Al₁₆Sb₁₅Te in I-43m / r2SCAN meta-GGA / bulk modulus: 53 GPa
LaRu2Be6 in Cmmm / GGA-PBEsol / bulk modulus: 121 GPa
SrHfV₂O₈ in P-1 / r2SCAN+U / bulk modulus: 103 GPa
Fe3Rh2TeSe12 in P2/m / r2SCAN meta-GGA / bulk modulus: 80 GPa
InMo3Te3 in P63/m / r2SCAN meta-GGA / bulk modulus: 37 GPa
TiNb₂C₃ in P-3m1 / r2SCAN meta-GGA / bulk modulus: 295 GPa
ZrTa₂B₆ in P6/mmm / r2SCAN meta-GGA / bulk modulus: 289 GPa
PrRu4B4 in P42/n / DFT-LDA / bulk modulus: 257 GPa
AcOF (actinium oxyfluoride) in F-43m / r2SCAN meta-GGA / bulk modulus: 115 GPa
Zn2SbAs in P212121 / r2SCAN+rVV10 / bulk modulus: 65 GPa
Cu5ZnPt2O8 in Cmmm / r2SCAN+U / bulk modulus: 170 GPa
Cu₂GeTe₃ (copper germanium telluride) in Pnma / r2SCAN meta-GGA / bulk modulus: 45 GPa